DFT results

r2SCAN+rVV10 run on bare TiN(100), reaction MoO2Cl2 → MoO2Cl* + Cl* at a full inhibitor layer of hexafluoroacetylacetone (enol) (bound by Hhfac → C5HO2F6* + ½ H2; 2.8 per nm²), less one molecule per cell,, 1.78 nm² cell finished: Bader charge of the reacting Cl atom at the transition state = -0.62 e
r2SCAN+rVV10 run on clean Mo(110), reaction MoCl5 → MoCl4* + Cl* at a full inhibitor layer of butylphosphonic acid (bound by BuPO3H2 → PC4H10O3* + ½ H2; 5.9 per nm²), less one molecule per cell,, 1.54 nm² cell (remark: an unconfirmed saddle; the inhibitors move aside, over an unknown barrier; the reference layer relaxed to a lower form) finished: Bader charge of the reacting Cl atom at the transition state = -0.78 e
r2SCAN+rVV10 run on Cu(100), with half a layer of Cl in fourfold hollows (c(2×2)), reaction Cl* + H2 → H* + HCl, 1.01 nm² cell finished: Bader charge of the reacting Cl atom at the transition state = -0.43 e